{"formula": "titanium(III) nitride", "sg": "Fm-3m, no. 225", "case": "ordered alloy with carbon at a site fraction x = 1/8 on the nitrogen sublattice, neutral Ti8N7C cell of symmetry Fm-3m", "xc": "PBEsol", "lattice constant a_avg expressed for the parent unit cell [Å]": 4.215}